{"formula": "MoRhTa₆", "sg": "Cmmm", "xc": "optPBE-vdW", "volume [Å³ per atom]": 17.4}
{"formula": "AuCsSe₃", "sg": "C2/c", "case": "+1.2% [001]/[010] shear strain", "xc": "DD-r²SCANH", "computed band gap [eV]": 1.69}